Calculated properties

ZnCu$_{2}$GeTe$_{4}$ [I$\bar{4}$, no. 82] by HSE06 => calculated minimum direct energy gap 0.75 eV
ZnNi$_{2}$La$_{2}$ [Immm, no. 71] by PBEsol => specific surface energy of the easiest face in its most favourable termination 0.92 J m⁻², work function ϕ of the energetically favoured termination of the easiest-to-form crystal face 2.43 eV
Al$_{4}$CON$_{2}$ [I$\bar{4}$2m, no. 121] by r2SCAN => calculated band gap 2.46 eV
TiGeTe$_{4}$ [P2/m, no. 10] by r2SCAN+D4 => mean atomic volume 28.6 A^3/atom
Cs2NaGdI6 [Fm-3m] by r2SCAN (remark: the magnetic order is undecided) => largest local moment 7.00 Bohr magnetons, spontaneous magnetization 0.17 T, energy change from FM to the most stable non-FM ordering 0.0 meV per magnetic atom
FeTiTaO6 [P42nm], ion: O, by: vacancy, directions: 3 by a learned potential (on structures that it relaxed and DFT didn't) => O vacancy migration barrier for 3D diffusion (machine-learning potential) 1.52 eV
AgGaP2Se6 [Pbca], (001) surface by the study of adsorption in HSE06+D4 (starting from r2SCAN+rVV10's structures) => HSE06-D4 adsorption energy of CO -0.22 eV
MnOs3 [Pmmm] by r2SCAN => formation enthalpy 0.06 eV/atom